First-principles data

[PBEsol on HSE06 geometries] 4H-SiC [P63mc], interstitial Ni, 4H polytype, charge +2, spin 1, about C3v symmetry, nucleus: Ni with 6 C at 2.08 to 2.26 Å and 6 Si at 2.15 to 2.56 Å, part of the defect and with the most spin (remark: transition-metal guests' couplings missed their lab check; much of the isotropic part may be the PAW potential's error; the orbital term is left out, and may be large): A_iso(⁶¹Ni) = 36.9 MHz
[DD-PBE0 on HSE06 geometries] monoclinic hafnia, point defect Ni_Hf, charge -2, spin 1, about C1 symmetry, nucleus: Ni with 4 O at 1.97 to 2.20 Å, part of the defect and with the most spin (remark: transition-metal guests' couplings missed their lab check; much of the isotropic part may be the PAW potential's error; the orbital term is left out, and may be large): A_iso(⁶¹Ni) = 71.5 MHz